Simulation summary

* AlPt₂Tm in P6₃/mmc, hexagonal, element: Al: DFT-r2SCAN mean screening shift of Al 2p3/2 0.23 eV
* Ba₂BiS₄Tl in Cmmm, orthorhombic: r2SCAN+rVV10 density 5.69 g/cm³, energy above competing phases 7 meV/atom, cohesive energy 4.18 eV/atom
* Nb2GeB2 in P-6m2, element: Ge: a learned potential, harmonic, on a structure that the potential relaxed and DFT didn't lowest optical phonon at Γ (negative if imaginary) by a learned potential 164 cm⁻¹, highest phonon at Γ without the LO shift by a learned potential 741 cm⁻¹, lowest phonon among the waves that double the cell (negative if imaginary) by a learned potential 105 cm⁻¹, most imaginary phonon (negative, or 0 if there is none) by a learned potential 0 cm⁻¹, top of the phonon spectrum by a learned potential 758 cm⁻¹, mean phonon frequency by a learned potential 366 cm⁻¹
* Br₃Li₂Na in Cc, monoclinic: DFT-r2SCAN density 2.82 g/cm³, energy above competing phases 30 meV/atom, cohesive energy 3.10 eV/atom
* NaBiTi2O6 in R3: DFT-HSE06 static permittivity 98.8 [lab value: Bi0.5Na0.5TiO3 (alloy, R3c): static permittivity 302.6 (ceramic, at 1 kHz)]
* Bi₂OsZr₆ in I4/mmm, tetragonal: DFT-r2SCAN volume 23.6 Å³ per atom
* K₂O₆SbTa in P23, cubic: DFT-r2SCAN density 5.26 g/cm³, energy above competing phases 33 meV/atom, cohesive energy 5.25 eV/atom
* C₃PdSr₂ in P3m1, trigonal: DFT-r2SCAN volume 21.0 Å³ per atom